At the HSE06 on r2SCAN geometries level, an O atom (neighbours Zn at 1.93 Å (which has 3 O), In at 2.03 Å (5 O), In at 2.11 Å (5 O); 3.52 Å from the defect) at an O vacancy holding one H (charge +1; as H on metal; the missing O was bonded to 3 In and 1 Zn; nearest metals In at 2.2 Å, In at 2.3 Å, Zn at 2.7 Å, In at 2.7 Å and Zn at 3.6 Å) in amorphous oxide with a metal composition of In:Ga:Zn = 10:1:1 (remark: such values missed their lab check; a learned potential made the glass) shows a ¹⁷O NMR quadrupolar coupling parameter C_Q of 4.57 MHz and an asymmetry parameter η of the electric field gradient tensor of 0.44.

According to r²SCAN, an O atom (neighbours Zn at 1.88 Å (which has 3 O), Zn at 1.90 Å (4 O), Zn at 1.92 Å (4 O); 3.35 Å from the defect) at an O vacancy (charge 0; the missing O was bonded to 4 Zn; nearest metals Zn at 1.6 Å, Zn at 1.7 Å, Zn at 1.8 Å, Zn at 2.0 Å and Zn at 3.4 Å) in amorphous indium zinc oxide with an atomic In:Zn ratio of 1:5 (remark: such values missed their lab check; a learned potential made the glass) has a ¹⁷O NMR quadrupolar coupling parameter C_Q of 4.17 MHz and an asymmetry parameter η of the electric field gradient tensor of 0.22.

According to LAK on r2SCAN geometries, an O atom (bonded to 2 In and 2 Ga at 1.85 to 2.29 Å) in amorphous indium gallium oxide with an atomic In:Ga ratio of 2:1 (non-defective cell, melt-quench realization 8) (remark: such values missed their lab check; a learned potential made the glass) has a ¹⁷O NMR quadrupolar coupling parameter C_Q of -2.30 MHz.

At the r²SCAN level, an O atom (bonded to 1 In and 2 Zn; 3.83 Å from the defect) at an O vacancy (charge 0; the missing O was bonded to 1 In and 3 Zn; nearest metals In at 1.8 Å, Zn at 1.9 Å, Zn at 2.1 Å, Zn at 2.7 Å and Zn at 3.7 Å) in amorphous oxide with a metal composition of In:Ga:Zn = 5:1:6 (remark: such values missed their lab check; a learned potential made the glass) shows a ¹⁷O NMR quadrupolar coupling parameter C_Q of 4.01 MHz and an asymmetry parameter η of the electric field gradient tensor of 0.59.

At the r²SCAN level, an O atom (bonded to 1 In, 1 Ga and 1 Zn; to 2 In, 1 Ga and 1 Zn without the defect; 3.02 Å from the defect) at interstitial H (charge -1; as a hydroxyl; nearest metals Zn at 2.3 Å, Zn at 2.4 Å, Zn at 2.6 Å, Ga at 2.8 Å and Ga at 3.5 Å) in amorphous oxide with a metal composition of In:Ga:Zn = 1:2:1 (remark: such values missed their lab check; a learned potential made the glass; metals trap two of the electrons, and in HSE06 such forms are almost never as stable as charge +1; includes a lasting rearrangement of the glass) shows a ¹⁷O NMR quadrupolar coupling parameter C_Q of 4.64 MHz and an asymmetry parameter η of the electric field gradient tensor of 0.48.

According to LAK on r2SCAN geometries, an O atom (bonded to 1 In and 2 Ga at 1.85 to 2.11 Å) in amorphous indium gallium oxide with an atomic In:Ga ratio of 1:2 (non-defective cell, melt-quench realization 8) (remark: such values missed their lab check; a learned potential made the glass) has a ¹⁷O NMR quadrupolar coupling parameter C_Q of 4.47 MHz.

At the HSE06 on r2SCAN geometries level, an O atom (bonded to 2 In and 2 Ga; 2.76 Å from the defect) at an O vacancy holding one H (charge +1; as H on metal; the missing O was bonded to 2 In and 2 Ga; nearest metals In at 2.1 Å, Ga at 2.2 Å, Ga at 2.4 Å, In at 2.5 Å and Zn at 2.9 Å) in amorphous oxide with a metal composition of In:Ga:Zn = 2:3:1 (remark: such values missed their lab check; a learned potential made the glass) shows a ¹⁷O NMR quadrupolar coupling parameter C_Q of 2.83 MHz.

At the LAK on r2SCAN geometries level, an O atom (bonded to 2 In and 1 Ga; 2.86 Å from the defect) at an O vacancy (charge +2; the missing O was bonded to 3 In; nearest metals In at 2.3 Å, In at 2.4 Å, In at 2.8 Å, In at 3.6 Å and In at 3.6 Å) in amorphous oxide with a metal composition of In:Ga:Zn = 4:1:1 (remark: such values missed their lab check; a learned potential made the glass; includes a lasting rearrangement of the glass) shows a ¹⁷O NMR quadrupolar coupling parameter C_Q of 5.30 MHz.

According to LAK on r2SCAN geometries, an O atom (bonded to 3 Ga; to 4 Ga without the defect; 3.26 Å from the defect) at an O vacancy (charge +2; the missing O was bonded to 3 Ga; nearest metals Ga at 1.6 Å, Ga at 2.1 Å, Ga at 2.2 Å, Ga at 3.1 Å and Ga at 3.3 Å) in amorphous Ga2O3 (remark: such values missed their lab check; a learned potential made the glass; includes a lasting rearrangement of the glass) has a ¹⁷O NMR quadrupolar coupling parameter C_Q of -3.26 MHz.

According to HSE06 on r2SCAN geometries, an O atom (bonded to 2 Ga and 1 Zn; 3.48 Å from the defect) at interstitial H (charge +1; as a hydroxyl; nearest metals Zn at 2.3 Å, Zn at 2.4 Å, Zn at 2.4 Å, Ga at 2.6 Å and Zn at 3.1 Å) in amorphous Ga-Zn oxide (Ga:Zn = 1:5) (remark: such values missed their lab check; a learned potential made the glass; includes a lasting rearrangement of the glass) has a ¹⁷O NMR quadrupolar coupling parameter C_Q of 4.98 MHz.

At the LAK on r2SCAN geometries level, an O atom (bonded to 3 In and 1 Zn; 2.99 Å from the defect) at an O vacancy (charge 0; the missing O was bonded to 3 In and 1 Zn; nearest metals In at 2.0 Å, In at 2.1 Å, In at 2.5 Å, Zn at 2.8 Å and In at 3.0 Å) in amorphous indium zinc oxide with an atomic In:Zn ratio of 2:1 (remark: such values missed their lab check; a learned potential made the glass; it may ionize in a larger cell) shows a ¹⁷O NMR quadrupolar coupling parameter C_Q of 1.13 MHz.

According to r²SCAN, an O atom (bonded to 1 In, 1 Ga and 2 Zn; 2.56 Å from the defect) at an O vacancy holding one H (charge -1; as H on metal; the missing O was bonded to 2 In and 2 Zn; nearest metals Zn at 1.9 Å, In at 2.2 Å, In at 2.3 Å, Zn at 2.3 Å and Zn at 3.0 Å) in amorphous oxide with a metal composition of In:Ga:Zn = 3:1:1 (remark: such values missed their lab check; a learned potential made the glass; it may ionize in a larger cell; metals trap two of the electrons, and in HSE06 such forms are almost never as stable as charge +1) has a ¹⁷O NMR quadrupolar coupling parameter C_Q of 2.94 MHz and an asymmetry parameter η of the electric field gradient tensor of 0.48.

At the r²SCAN level, an O atom (bonded to 1 Ga and 2 Zn; 3.25 Å from the defect) at interstitial H (charge -1; as H on metal; nearest metals Ga at 1.6 Å, Zn at 2.1 Å, Zn at 2.8 Å, Ga at 2.9 Å and Zn at 3.5 Å) in amorphous gallium zinc oxide with an atomic Ga:Zn ratio of 2:1 (remark: such values missed their lab check; a learned potential made the glass; usually not the lowest form at this charge; includes a lasting rearrangement of the glass) shows a ¹⁷O NMR quadrupolar coupling parameter C_Q of 5.72 MHz and an asymmetry parameter η of the electric field gradient tensor of 0.08.

At the HSE06 on r2SCAN geometries level, an O atom (bonded to 1 In and 2 Ga; 3.06 Å from the defect) at an O vacancy (charge +2; the missing O was bonded to 1 In and 2 Ga; nearest metals Ga at 2.2 Å, In at 2.3 Å, Ga at 2.7 Å, Ga at 2.9 Å and Ga at 3.3 Å) in amorphous In-Ga oxide (In:Ga = 1:5) (remark: such values missed their lab check; a learned potential made the glass) shows a ¹⁷O NMR quadrupolar coupling parameter C_Q of 6.79 MHz.

According to r²SCAN, an O atom (bonded to 1 Ga and 3 Zn; to 1 Ga and 2 Zn without the defect; 2.71 Å from the defect) at an O vacancy (charge 0; the missing O was bonded to 4 Zn; nearest metals Zn at 1.5 Å, Zn at 1.6 Å, Zn at 1.9 Å, Zn at 2.2 Å and Zn at 3.1 Å) in amorphous gallium zinc oxide with an atomic Ga:Zn ratio of 1:2 (remark: such values missed their lab check; a learned potential made the glass) has a ¹⁷O NMR quadrupolar coupling parameter C_Q of -3.37 MHz and an asymmetry parameter η of the electric field gradient tensor of 0.74.

According to HSE06 on r2SCAN geometries, an O atom (bonded to 3 Ga; 3.43 Å from the defect) at interstitial H (charge +1; as a hydroxyl; nearest metals Ga at 2.4 Å, Ga at 2.4 Å, Ga at 2.8 Å, Zn at 3.0 Å and Ga at 3.1 Å) in amorphous oxide with a metal composition of In:Ga:Zn = 1:4:1 (remark: such values missed their lab check; a learned potential made the glass) has a ¹⁷O NMR quadrupolar coupling parameter C_Q of 6.35 MHz.

According to LAK on r2SCAN geometries, an O atom (bonded to 4 Zn; 3.35 Å from the defect) at an O vacancy holding one H (charge +1; as H on metal; the missing O was bonded to 3 In and 1 Zn; nearest metals In at 2.0 Å, In at 2.1 Å, Zn at 2.5 Å, In at 2.6 Å and Zn at 3.2 Å) in amorphous oxide with a metal composition of In:Ga:Zn = 2:1:3 (remark: such values missed their lab check; a learned potential made the glass) has a ¹⁷O NMR quadrupolar coupling parameter C_Q of 1.59 MHz.

At the LAK on r2SCAN geometries level, an O atom (bonded to 1 In, 1 Ga and 2 Zn; 2.95 Å from the defect) at an O vacancy with one H 3.1 Å away (charge -1; as H on metal; the missing O was bonded to 1 Ga and 2 Zn; the metals nearest to the vacant site are Zn at 1.6 Å, Ga at 1.6 Å, Zn at 2.2 Å, Zn at 2.6 Å and In at 3.3 Å) in amorphous oxide with a metal composition of In:Ga:Zn = 2:1:1 (remark: such values missed their lab check; a learned potential made the glass; the structure isn't a minimum in HSE06; it may ionize in a larger cell; metals trap two of the electrons, and in HSE06 such forms are almost never as stable as charge +1) shows a ¹⁷O NMR quadrupolar coupling parameter C_Q of 2.44 MHz.

At the LAK on r2SCAN geometries level, an O atom (bonded to 2 In and 2 Ga; 2.79 Å from the defect) at an O vacancy with one H 3.2 Å away (charge -1; as H on metal; the missing O was bonded to 1 In and 2 Ga; the metals nearest to the vacant site are In at 1.7 Å, Ga at 1.7 Å, Ga at 2.2 Å, Ga at 2.6 Å and Ga at 3.5 Å) in amorphous indium gallium oxide with an atomic In:Ga ratio of 1:1 (remark: such values missed their lab check; a learned potential made the glass; metals trap two of the electrons, and in HSE06 such forms are almost never as stable as charge +1; includes a lasting rearrangement of the glass) shows a ¹⁷O NMR quadrupolar coupling parameter C_Q of -2.62 MHz.

According to HSE06 on r2SCAN geometries, an O atom (bonded to 3 In and 1 Zn; 2.58 Å from the defect) at an O vacancy (charge +2; the missing O was bonded to 2 In and 2 Zn; nearest metals Zn at 2.1 Å, In at 2.3 Å, Zn at 2.5 Å, In at 3.0 Å and In at 3.6 Å) in amorphous indium zinc oxide with an atomic In:Zn ratio of 1:1 (remark: such values missed their lab check; a learned potential made the glass; includes a lasting rearrangement of the glass) has a ¹⁷O NMR quadrupolar coupling parameter C_Q of 1.39 MHz.

According to r²SCAN, an O atom (bonded to 2 Ga and 2 Zn; 2.14 Å from the defect) at interstitial H (charge +1; as a hydroxyl; nearest metals Zn at 2.4 Å, Zn at 2.4 Å, Zn at 2.4 Å, Zn at 2.7 Å and Ga at 2.7 Å) in amorphous gallium zinc oxide with an atomic Ga:Zn ratio of 1:1 (remark: such values missed their lab check; a learned potential made the glass) has a ¹⁷O NMR quadrupolar coupling parameter C_Q of -3.58 MHz and an asymmetry parameter η of the electric field gradient tensor of 0.81.

At the r²SCAN level, an O atom (bonded to 2 In and 2 Zn; 2.91 Å from the defect) at an O vacancy holding one H (charge -1; as H on metal; the missing O was bonded to 3 In and 1 Zn; nearest metals Zn at 1.8 Å, In at 1.9 Å, Zn at 2.0 Å, In at 2.8 Å and In at 3.7 Å) in amorphous In-Zn oxide (In:Zn = 1:3) (remark: such values missed their lab check; a learned potential made the glass; it may ionize in a larger cell; metals trap two of the electrons, and in HSE06 such forms are almost never as stable as charge +1; includes a lasting rearrangement of the glass; the sign means little, as η is near 1) shows a ¹⁷O NMR quadrupolar coupling parameter C_Q of 2.47 MHz and an asymmetry parameter η of the electric field gradient tensor of 0.90.

At the r²SCAN level, an O atom (bonded to 2 Ga and 1 Zn; 2.03 Å from the defect) at an O vacancy with one H 3.1 Å away (charge -1; as H on metal; the missing O was bonded to 2 Ga and 1 Zn; the metals nearest to the vacant site are In at 1.8 Å, Zn at 2.1 Å, Ga at 2.7 Å, In at 3.0 Å and Ga at 3.1 Å) in amorphous oxide with a metal composition of In:Ga:Zn = 1:1:2 (remark: such values missed their lab check; a learned potential made the glass; it may ionize in a larger cell; metals trap two of the electrons, and in HSE06 such forms are almost never as stable as charge +1) shows a ¹⁷O NMR quadrupolar coupling parameter C_Q of 4.01 MHz and an asymmetry parameter η of the electric field gradient tensor of 0.62.

According to HSE06 on r2SCAN geometries, an O atom (neighbours Ga at 1.90 Å (which has 4 O), Zn at 2.06 Å (4 O), In at 2.10 Å (6 O), In at 2.45 Å (6 O); 3.74 Å from the defect) at interstitial H (charge -1; as H on metal; nearest metals Zn at 1.7 Å, In at 1.8 Å, In at 2.8 Å, In at 2.8 Å and Ga at 3.4 Å) in amorphous oxide with a metal composition of In:Ga:Zn = 3:1:2 (remark: such values missed their lab check; a learned potential made the glass; usually not the lowest form at this charge) has a ¹⁷O NMR quadrupolar coupling parameter C_Q of 3.34 MHz and an asymmetry parameter η of the electric field gradient tensor of 0.42.

At the LAK on r2SCAN geometries level, an O atom (bonded to 3 Ga; 3.35 Å from the defect) at an O vacancy (charge 0; the missing O was bonded to 3 Ga; nearest metals Ga at 1.5 Å, Ga at 1.7 Å, Ga at 2.4 Å, Ga at 3.1 Å and Ga at 3.4 Å) in amorphous gallium zinc oxide with an atomic Ga:Zn ratio of 5:1 (remark: such values missed their lab check; a learned potential made the glass) shows a ¹⁷O NMR quadrupolar coupling parameter C_Q of 5.58 MHz.

According to r2SCAN with semicore states, an O atom (bonded to 2 Ga and 1 Zn at 1.81 to 1.97 Å) in amorphous oxide with a metal composition of In:Ga:Zn = 1:3:2 (non-defective cell, melt-quench realization 6) (remark: such values missed their lab check; a learned potential made the glass) has a ¹⁷O NMR quadrupolar coupling parameter C_Q of 6.05 MHz.

According to r2SCAN with semicore states, an O atom (bonded to 1 In and 2 Ga at 1.91 to 2.29 Å) in amorphous oxide with a metal composition of In:Ga:Zn = 3:2:1 (non-defective cell, melt-quench realization 4) (remark: such values missed their lab check; a learned potential made the glass; the sign means little, as η is near 1) has a ¹⁷O NMR quadrupolar coupling parameter C_Q of -4.48 MHz.